At the r2SCAN molecular dynamics level, one impact of a neutral 15 eV Ar atom on bare a-Al₂O₃ (incident along the normal, aimed at a point 0.1 Å from the highest Al atom, on a line that passes 0.10 Å from Al 0.5 Å below the top and 1.69 Å from O at the top, slab at 0 K, depths below the host's highest atom, negative above it) (remark: one trajectory, not a mean; a learned potential made the glass) shows a shortest projectile–atom distance in the 69.5 fs snapshot of 3.12 Å, a shortest projectile–atom distance in the 95.3 fs snapshot of 3.48 Å and a shortest projectile–atom distance in the 121.6 fs snapshot of 3.75 Å.

According to G0W0@ωB97X-D3(BJ)//ωB97X-D3(BJ), gaseous SBr (name: sulfur monobromide) (remark: not checked against measurements) has a binding energy of the occupied level numbered 7 from the HOMO, degenerate sets counted once of 13.8 eV, a binding energy of the occupied level numbered 8 from the HOMO, degenerate sets counted once of 14.1 eV, a binding energy of the occupied level numbered 9 from the HOMO, degenerate sets counted once of 20.7 eV, a binding energy of the occupied level numbered 10 from the HOMO, degenerate sets counted once of 21.7 eV and a binding energy of the occupied level numbered 11 from the HOMO, degenerate sets counted once of 26.3 eV.